When Ca2MgBi2 in Cmc21 is calculated with HSE06, the calculated electronic band gap is 0.72 eV.

When Nb3VO8 in #8 is calculated with r2SCAN+U, the magnetization M is 0.25 Bohr magnetons per atom.

We ran HSE06 on Cu2CdSnTe2S2 in #42 and found that its calculated direct gap Eg^dir is 0.53 eV and its calculated energy gap including spin-orbit interaction is 0.46 eV.

We ran r2SCAN on Fe5Ge in #164 and found that its cell volume per atom is 12.0 Å³ per atom.

When a Ti3ON(105) slab in #44 is calculated with r2SCAN, the surface energy γ is 1.82 J/m2.

When La substituting for Sr in scheelite strontium tungsten oxide in #88 is calculated with the study of a defect in HSE06 (with r2SCAN+rVV10's lattice and size correction), the HSE06 depth of the defect's deepest level from the nearer band edge is 0.95 eV and the EC − ED of the dopant (HSE06) is 0.95 eV.

When Sc2FeSi2 in #12 is calculated with PBEsol, the density ρ is 4.25 g/cm3, the formation energy ΔEcp relative to the most competing phases is -4 meV per atom and the density of states at the Fermi energy is 0.70 per eV per atom.

When Eu2InGe in #57 is calculated with r2SCAN+rVV10, the largest site-resolved magnetic moment is 6.90 μ_B, the saturation magnetic polarisation Js is 1.57 T, the magnitude of the spin polarisation P at the Fermi energy is 62 % and the energy by which FM order is favored over the best competing order is 5 meV per magnetic atom.

We ran the study of a defect in HSE06 (with r2SCAN+rVV10's lattice and size correction) on interstitial S in AgMg2GaTe4 in I-42m and found that its donor level below the CBM (HSE06) is 1.98 eV, its acceptor transition level of the defect above the valence band maximum (HSE06) is 1.87 eV and its HSE06 depth of the defect's deepest level from the nearer band edge is 0.34 eV.

When AlGeTe in #166 (carriers: holes) is calculated with HSE06, the smallest eigenvalue of the HSE06 hole effective mass tensor is 0.14 m0, the HSE06 hole effective mass along the heaviest direction is 0.82 m0, the assured HSE06 hole DOS effective mass is 0.41 m0, the Nv*K* for holes (HSE06) is 1.5, the assured valence-band Fermi surface complexity factor Nv*K* from HSE06 is 1.5 and the minimum vertical separation between the two highest valence bands near the VBM (HSE06) is 0.33 eV.

We ran r2SCAN on NaNi2O4 in #7 and found that its shear modulus is 42 GPa and its elastic modulus (E) is 110 GPa.

When Ba2ZrO3 in #71 is calculated with r2SCAN, the formation enthalpy is -2.88 eV/atom.

When a Zr5Sn3C(11-22) slab in #193 is calculated with r2SCAN, the work function φ is 3.72 eV.

We ran r2SCAN on Ru2WSi in #123 and found that its shear modulus is 159 GPa and its elastic modulus (E) is 408 GPa.

We ran r2SCAN on cesium hexachlorotungstate(V) in #15 (remark: the magnetic order is undecided) and found that its magnetization M is 0.00 Bohr magnetons per atom.

We ran band alignment (HSE06, as a correction to r2SCAN+rVV10) on a PbTi2O6(10-1) slab in #12 (remark: about 0.3 eV more on a face of like energy) and found that its energy barrier for hole transfer from rutile-phase TiO2 calculated with HSE06 is -0.14 eV.

When InSb2Se3 in #164 is calculated with r2SCAN+rVV10, the formation enthalpy is -0.38 eV/atom.

We ran r2SCAN+U on Sm2V2O7 in #227 and found that its cell volume per atom is 11.9 Å³ per atom.

We ran r2SCAN on a Ge2ON2(110) slab in #36 and found that its CBM depth below vacuum (semi-local functional) is 3.88 eV and its E_vac − E_VBM (semilocal DFT) is 7.28 eV.

When a CuMg9O10(30-1) slab in #12 is calculated with r2SCAN+U+rVV10, the surface energy γ is 1.22 J/m2.

When CeCuPN in #129 is calculated with r2SCAN, the magnetization M is 0.00 Bohr magnetons per atom.

We ran r2SCAN on a Mn4Fe3Ga2(001) slab in #2 and found that its work function φ is 4.20 eV.

We ran r2SCAN on SrAlSiN3 in #4 and found that its optical dielectric constant calculated with r2SCAN is 4.56.

We ran r2SCAN on the (110) surface of PdAl3 in P21/m and found that its surface energy γ is 1.07 J/m2.

When a CaGaP(111) slab in #129 is calculated with r2SCAN, the surface energy γ is 0.47 J/m2.

We ran r2SCAN with independent particles and HSE06's gap, at 589 nm on BaCuSeF in #129 (gap: HSE06, wavelength: 589, thickness: 500) and found that its refractive index at 589 nm (for photon energies below the direct gap) is 2.45 and its Δn at 589 nm (for hν < direct Eg) is 0.214.

We ran r2SCAN on Cu4ZrS4 in #121 and found that its formation enthalpy is -0.71 eV/atom.

We ran r2SCAN on BaSi7P10 in #1 and found that its cell volume per atom is 20.6 Å³ per atom.

We ran PBEsol on the (11-23) surface of MoB3 in R-3m and found that its work function φ is 4.84 eV.

When Ba2Mg15Al2 in C2/m is calculated with r2SCAN+rVV10, the cell volume per atom is 25.1 Å³ per atom.

We ran r2SCAN on the (010) surface of Ba2Sc2O5 in Pbam and found that its IP is 4.56 eV.

When BaMg2Bi2 in #164 is calculated with r2SCAN, the density ρ is 5.86 g/cm3, the formation energy ΔEcp relative to the most competing phases is -101 meV per atom and the cohesive energy (E_coh) is 2.80 eV/atom. In the lab, BaMg2Bi2 (P-3m1) shows a density of 5.95 g/cm³ (Al2CaSi2 type, X-ray density).